Simulation summary

Calculations on cubic InY3N in Pm-3m with r2SCAN meta-GGA yield a compression modulus of 92 GPa. Calculations on cubic PtRuP in F-43m with SevenNet-l3i5 (machine-learned potential) yield a compression modulus of 231 GPa. With DFT (PBEsol), we obtain for tetragonal Mo2VB2 in P4/mbm a compression modulus of 311 GPa. With DFT-LDA, we obtain for orthorhombic ordered Ba0.75Ca0.25Se in Cmmm a compression modulus of 46 GPa. With DFT (PBEsol), we obtain for trigonal ordered MoAs1.75P0.25 in P3m1 a compression modulus of 121 GPa. With PET-OMAD-S (machine-learned potential), we obtain for hexagonal RhLaP in P-6m2 a compression modulus of 112 GPa. Calculations on RbHgScF6 in P312 with SevenNet-0 (machine-learned potential) yield a compression modulus of 24 GPa. With PET-MAD-S 1.6 (machine-learned potential), we obtain for rhombohedral Rb2CsSbF6 in R3 a compression modulus of 24 GPa.